According to DFT-LDA, Co$_{2}$Cu$_{2}$Ru$_{3}$ in C2/m (remark: doubtful: it includes the strain energy of another functional's geometry) has a ΔH$_{f}$ of 0.2 eV atom⁻¹.
At the HSE12 level, Ge3SeTe2 in Pmmn (+2% biaxial strain in the (100) plane) shows a computed lowest direct band-gap energy E$_{dir}$ of 0.988 eV.
According to DFT (PBEsol), BiLaO$_{3}$ in C2/m has a ΔH$_{f}$ of -2.3 eV atom⁻¹.
According to v2-sregTM, Al$_{2}$Pd$_{5}$Mg in I4/mmm (remark: doubtful: the average over energy may be far from the value at the Fermi level itself, and can even change the other way) has a DOS near E$_{F}$ (about ±0.2 eV) of 0.347 states/eV per atom.
At the DFT (PBEsol) level, Ni$_{6}$PdFe$_{5}$ in Immm shows a DOS near E$_{F}$ (about ±0.4 eV) of 0.838 states/eV per atom, a spin polarization near the Fermi level of -42.18 % and a largest single-site spin moment (m$_{max}$) of 2.744 μB.
At the r2SCAN meta-GGA level, Ca$_{4}$Se$_{3}$ in R$\bar{3}$m (+1% (11$\bar{2}$0) biaxial strain) shows a lattice constant c of 41.23 Å, a calculated density of 3.190 g/cm^3, an average distance from each atom to its closest neighbor of 2.964 Å, a shortest Se–X distance (X in the first shell) of 2.962 Å, a maximum distance from Se to its first-shell neighbors of 2.989 Å and a strain perpendicular to the (11$\bar{2}$0) plane of -0.568 %.
At the r2SCAN+rVV10 level, FeYB in P4/nmm (+2% (001) biaxial strain) (remark: doubtful: it relaxed to a cell whose proportions differ from the given one's by over 8%) shows a DOS near E$_{F}$ (about ±0.2 eV) of 0.607 states/eV per atom, a spin polarization near the Fermi level of -28.21 %, a largest single-site spin moment (m$_{max}$) of 1.758 μB, an elastic strain energy of 7.644 meV/atom and a direction-averaged in-plane stress σ$_{ip}$ (positive for tension) of 4.108 GPa.
At the WC level, MgRaAsH in P3m1 shows a directional harmonic mean hole mass ⟨1/m$_{h}$*⟩⁻¹ of 0.766 m0.
At the AK13 level, Ca2ScBiO6 in Fm-3m shows an orientationally averaged electronic relative permittivity ε$_{r}$,∞ of 4.136, an orientationally averaged refractive index in the long-wavelength limit of 2.034 and a n$_{e}$ − n$_{o}$ of 0.000.
According to r2SCAN meta-GGA, ScNiBi2 in P4/nmm has a cell volume per atom of 22 Å³ per atom.
According to DFT (PBEsol), Ni$_{5}$Co$_{4}$Ru in P3m1 has a DOS near E$_{F}$ (about ±0.2 eV) of 1.296 states/eV per atom, a spin polarization near the Fermi level of -58.97 % and a largest single-site spin moment (m$_{max}$) of 1.731 μB.
According to r2SCAN meta-GGA, high-pressure clinoenstatite (MgSiO3) in C2/c (-1% biaxial strain in the (100) plane) has a median photon energy of the optical transitions of 13.81 eV, an elastic strain energy of 2.004 meV/atom and a direction-averaged in-plane stress σ$_{ip}$ (positive for tension) of -2.836 GPa.
At the OFR2 level, LaFeCN in P4/nmm shows a ΔH$_{f}$ of -0.7 eV atom⁻¹.
At the PET-MAD-S 1.6 (machine-learned potential) level, TiHfAsB in P6$_{3}$mc (in the unit cell of HfTiAsP) shows a Hill-averaged shear modulus G$_{H}$ of 75.62 GPa, a VRH Young's modulus of 178.1 GPa, a c$_{11}$ of 172.3 GPa, a c$_{12}$ of 27.30 GPa, a c$_{13}$ of 62.12 GPa and a c$_{33}$ of 188.4 GPa.
According to r2SCAN meta-GGA, Sr3Fe2O4Cl2 in I4/mmm has a ΔH$_{f}$ of -2.4 eV atom⁻¹.
At the HSE06 hybrid DFT level, CrBiCl$_{6}$ in C2 (two-up, one-down spin sequence) shows a computed band-gap energy of 3.4 eV.
At the HSE06 hybrid DFT level, Mg$_{3}$P$_{2}$ in C2/m shows a computed band-gap energy of 2.0 eV. In the lab, Mg3P2 (Ia-3) shows a band gap of 1.6 eV (approximate value).
At the HSE12 level, Co$_{2}$LaCaSi$_{4}$ in Amm2 shows a cell volume per atom of 17 Å³ per atom.
At the vdW-DF3-opt1 level, V3Mo3Si2 in R32 (+5.4% shear strain between [1-100] and [0001]) shows a DOS near E$_{F}$ (about ±0.2 eV) of 0.411 states/eV per atom.
According to DFT-LDA, C12H12Br12 in P-1 (remark: doubtful) has a directional harmonic mean hole mass ⟨1/m$_{h}$*⟩⁻¹ of 2.479 m0.
At the r2SCAN meta-GGA level, Pb$_{4}$MgS$_{3}$Se$_{2}$ in I4/mmm shows a computed lowest direct band-gap energy E$_{dir}$ of 1.247 eV.
According to SevenNet-0 (machine-learned potential), NbW$_{2}$ZrC$_{4}$ in C2/m has an incompressibility of 311 GPa.
At the GW (G₀W₀@HSE06) level, YNaO$_{2}$ in I4$_{1}$/amd shows a computed lowest direct band-gap energy E$_{dir}$ of 6.934 eV.
According to revTPSS, SnGe in C2/m (-1.2% (010) biaxial strain) (remark: doubtful) has a mean Fermi velocity ⟨v$_{F}$⟩ of 8.905 10⁵ m/s.
According to DFT (PBEsol), LaYAsSb in R3m has an incompressibility of 68 GPa.
At the DFT-LDA level, Mn2CuPdNi2 in P4/mmm (at 4 GPa) shows a computed band-gap energy of 0.0 eV.
According to HSE06 hybrid DFT, Mg$_{2}$C in Fm$\bar{3}$m (-2.25% (001) biaxial strain) has a computed lowest direct band-gap energy E$_{dir}$ of 2.655 eV, a directional harmonic mean hole mass ⟨1/m$_{h}$*⟩⁻¹ of 0.643 m0, an elastic strain energy of 13.32 meV/atom and a direction-averaged in-plane stress σ$_{ip}$ (positive for tension) of -7.518 GPa.
At the MS1 level, PdOsHf$_{2}$P$_{2}$ in P$\bar{4}$m2 shows a ΔH$_{f}$ of -0.7 eV atom⁻¹.
At the MACE-MPA-0 (machine-learned potential) level, Ti3Ni in Pm-3n shows a cell volume per atom of 15 Å³ per atom.
According to MACE-MPA-0 (machine-learned potential), CsMnFeCl6 in P312 (remark: not the ground state) has a cell volume per atom of 33 Å³ per atom.
According to DFT (PBEsol), ZnPbMg$_{2}$Se$_{4}$ in Pm has a median photon energy of the optical transitions of 4.408 eV.
At the EAM (force field) level, Ni$_{4}$Pt$_{3}$Co in Imm2 shows a cell volume per atom of 12 Å³ per atom.